| crystal | space group | system | theory | remark | ionization potential [eV] |
|---|---|---|---|---|---|
| BaGaAlTe4 | - | (100) film, about 8 Å thick (on the ordered crystal's own axes) | LDA | - | 5.61 |
| MgIn<sub>2</sub>As<sub>2</sub>(11-20) | P6<sub>3</sub>/mmc, No. 194 | 8.1 Å slab | HSE12s | - | 4.48 |
| IrSF | - | iridium-site lead in a sheet, site fraction 1/12 | HSE12s | doubtful | 6.07 |
| BaS<sub>3</sub>(100) | Aea2, No. 41 | 3.4 Å slab | PBEsol | - | 4.20 |
| GdVO4 | - | (100) film, about 7 Å thick, with S for the outermost O | r2SCAN | - | 6.51 |
| PdLi2I6 | P-31m, trigonal | ultrathin sheet, 2-layer stack | SCAN | - | 6.35 |
| Mg2AuGaSe4 | I-42m | (100) surface, 5.9 Å film | LDA | - | 5.89 |
| ordered Sn<sub>0.5</sub>Ge<sub>0.25</sub>Si<sub>0.25</sub>(110) | I-42d, No. 122 | hydrogen-terminated film, 8.6 Å thick | HISS | - | 5.03 |
| Rb<sub>2</sub>HgO<sub>2</sub>(110) | I4/mmm, No. 139 | 11.6 Å slab | HSE12s+SOC | - | 4.85 |
| ordered InP<sub>0.25</sub>As<sub>0.75</sub>(100) | Pmn2<sub>1</sub>, No. 31 | 8.5 Å slab | HSE06 | - | 5.39 |
| Cd2HgS3 | Cmc21 | (100) surface, 6.2 Å film | r2SCAN | - | 6.10 |
| BiVO4 | Pbcn | (010) surface, 5.9 Å film | r2SCAN | - | 7.73 |
| Cs<sub>2</sub>IrOCl<sub>5</sub>(001) | Cmcm, No. 63 | 4.3 Å slab | r2SCAN | - | 6.43 |
| Cs<sub>2</sub>HOCl | - | (010)-oriented slab, thickness: approx. 9 Å, indexing: ordered cell, substitution: Rb for outermost Cs | HISS | - | 6.41 |
| RbTiSe<sub>2</sub> | - | (001)-oriented slab, thickness: approx. 8 Å, indexing: ordered cell, substitution: S for outermost Se | HSE06 | - | 4.62 |
| PbMn<sub>2</sub>O<sub>6</sub>(11-20) | P-31m, No. 162 | 4.9 Å slab | PBEsol | not the ground state | 5.99 |